DFT results

Q: What does rev-vdW-DF2 give for the band of the W-O stretch of OH bonded to Ga and W (one mode per cell) at the reacting site after the step O-WF5* + H2O → O-WF4(OH)* + HF (earlier: WF6 binds at O-H and loses F as HF) on amorphous InGaZnO4 slab bearing 6.9 OH per square nanometer of surface (1.2 nm² surface cell) (remark: one small patch, and a learned potential made the glass; the product may have lower forms)?
A: The average interatomic distance in the bonds that stretch is 2.109 Å.

Task: estimate the r2SCAN+rVV10 result for the band of the Si-O stretch of O bonded to Al and Si (mixed with the Al-O stretch of O bonded to Al and Si; one mode per cell) at the reacting site after the step O-SiMe3* + AlMe3 → O-AlMe2* + SiMe4 (earlier: SiMe3(NMe2) binds at O-H and loses NMe2 as HNMe2) on hydroxylated α-cristobalite SiO2(101) (single silanols, 4.9 OH/nm²) (1.6 nm² surface cell) (remark: the product may have lower forms).
Answer: average interatomic distance in the bonds that stretch 1.589 Å, Cartesian spring constant between the bonded atoms along the internuclear axis 31.6 eV/Å² and fraction of the band's vibrational character from the assigned motion 76 %

Q: What does GGA-PBEsol give for the band of the Ge-Si stretch of SiH3 bonded to Ge (one mode per cell) at the reacting site after the step SiH3Cl(g) → SiH3* + Cl* (at the two atoms of one dimer (bare Ge and bare Ge)) on otherwise H-covered Si(001)-2×1 (2.4 nm² cell) (remark: the product may have lower forms)?
A: The average interatomic distance in the bonds that stretch is 2.381 Å.

Task: estimate the rev-vdW-DF2 result for the band of the Si-H stretch of SiH bonded to three Rh (one mode per cell) at the reacting site before the step SiH3* → SiH2* + H* (earlier: SiH4 dissociates at its bond to H) on Rh(111) with no preadsorbed species (1.0 nm² surface cell) (remark: two H had left the Si atom beforehand, which the equation doesn't show).
Answer: average interatomic distance in the bonds that stretch 1.502 Å

Task: estimate the GGA-PBEsol result for the band of the Si-O stretch of O bonded to two Hf and Si (one mode per cell) at the reacting site after the step SiCl4 → SiCl3* + Cl* on m-HfO2(-111) surface without adsorbates (1.3 nm² surface cell) (remark: the product may have lower forms).
Answer: average interatomic distance in the bonds that stretch 1.615 Å

Q: What does r2SCAN+rVV10 give for the band of the symmetric N-H stretch of NH2 bonded to Si (the lower in wavenumber of 2 such; one mode per cell) at the reacting site after the step N-H* + SiMe3(NMe2) → N-SiMe3* + HNMe2 on amorphous Si3N4 with 4.3 NH2 and 4.3 NH per nm² (1.2 nm² cell) (remark: one small patch, and a learned potential made the glass; the product may have lower forms)?
A: The average interatomic distance in the bonds that stretch is 1.016 Å and the Cartesian spring constant between the bonded atoms along the internuclear axis is 40.6 eV/Å².